Simulation summary

the Al2Pd3Hf(10-10) surface in P-3m1, #164 (3.8 Å thick film) was studied in HSE06 (remark: doubtful: it includes the strain energy of another functional's geometry), where its surface energy equals 1.77 J/m².
A neutral Ga-on-Sb antisite (next to 3 Al and 1 Ga) in GaAl2Sb3 in P2 (24-atom cell, from the pure elements) was studied in optB88-vdW (remark: doubtful: it includes the strain energy of another functional's geometry), where its formation energy equals 1.39 eV.